Simulation summary

According to rVV10, molybdenum at the sulfur position in gallium(II) sulfide (R-3m) (site fraction 1/14) has a net μ<sub>spin</sub> per cell of 2 μB and a maximum spin magnetic moment on a single atom of 1.657 μB.
According to r²SCAN, Fe<sub>2</sub>Al (I4<sub>1</sub>/amd) has a net spin moment of 1.66 Bohr magnetons per atom.
At the HSE level, a neutral N vacancy (next to 2 Ta) in La2TaN3O (Immm) (35-atom cell) shows a theoretical max. energy gap near E<sub>F</sub> of 1.455 eV and a theoretical highest occupied to lowest unoccupied eigenvalue gap of 0.000 eV.
According to MACE-MPA-0 (machine-learned potential), SnSO (Imma) (remark: doubtful: the cell and its end members may not have kept one structure) has an energy of mixing ΔE<sub>mix</sub> (reference states: SnS<sub>2</sub> and SnO<sub>2</sub>, both in space group Fd-3m) of 87.14 meV/atom.
According to r²SCAN, the (101) face of V<sub>8</sub>Pt (I4/mmm) (film 5.7 angstroms in thickness) has an average nearest-neighbor distance of 2.422 Å, a distance between the top and bottom atomic planes of the slab of 4.400 Å and a minimum distance between any two atoms of 2.373 Å.
At the PBEsol+DMFT level, a sheet of Sr<sub>2</sub>FeO<sub>3</sub>Br (P4/nmm) (2-layer stack) shows a largest local d moment surviving at long times in the paramagnet of 4.654 μB and an instantaneous d-shell moment (maximum over sites) of 4.686 μB.
According to HSE, aluminum at the gallium position in Hf<sub>2</sub>Mn<sub>3</sub>Ga (P6<sub>3</sub>/mmc) (site fraction 1/6) has an average DOS within approximately ±0.4 eV of the Fermi level of 0.524 states/eV per atom.
According to HSE, a neutral aluminum monovacancy (site 2 of 3) in InGa<sub>3</sub>Al<sub>3</sub>P<sub>7</sub> (R3m) (supercell size: 42 atoms) has a theoretical max. energy gap near E<sub>F</sub> of 0.966 eV, a theoretical highest occupied to lowest unoccupied eigenvalue gap of 0.074 eV, a net μ<sub>spin</sub> per cell of 3 μB and a maximum spin magnetic moment on a single atom of 0.427 μB.
According to r²SCAN, Pd8Cu (I4/mmm) has an average volume per atom of 14.6 Å^3/atom.
According to r²SCAN-L, the (110) face of Cs<sub>2</sub>RbAsF<sub>6</sub> (Fm-3m) (film 10.0 angstroms in thickness) (remark: doubtful: it includes the strain energy of another functional's geometry) has a surface energy of 0.31 J/m2.
At the GGA-PBEsol level, Ti<sub>5</sub>CrN<sub>6</sub> (C2/m) (remark: not the ground state) shows an incompressibility of 288 GPa.
According to r²SCAN, strontium at the gadolinium position in anti-Th3P4-type Gd<sub>4</sub>Sb<sub>3</sub> (site fraction 1/16) (remark: doubtful: it includes the strain energy of another functional's geometry) has an energy of substitution of 0.22 eV.
At the HSE06+D3(BJ) level, bismuth at the tin position (next to 3 S and 3 Se) in Sn<sub>3</sub>PtS<sub>4</sub>Se<sub>4</sub> (Pm) (site fraction 1/6) shows a theoretical max. energy gap near E<sub>F</sub> of 0.306 eV and a theoretical highest occupied to lowest unoccupied eigenvalue gap of 0.000 eV.
At the GGA-PBEsol level, Zn substituting for Mo in wolframite-type MgMoO4 (P2/c) (1 in 4) shows an energy of substitution of 10.45 eV.
At the HSE level, a neutral thallium monovacancy in TlHSnF<sub>6</sub> (P1) (pure-element reservoirs, 36-atom supercell) (remark: doubtful: it includes the strain energy of another functional's geometry) shows a formation energy E<sub>f</sub> of 4.00 eV.
At the r²SCAN level, tellurium at the phosphorus position in ordered Ba<sub>0.5</sub>Sr<sub>0.5</sub>AgP (P-3m1) (site fraction 1/8) shows a unit-cell parameter a of 4.493 Å, a lattice parameter c of 8.754 Å, an average distance from the impurity site to the 3 nearest atoms of 2.856 Å and a ΔV/V (per-atom volumes) of 3.277 %.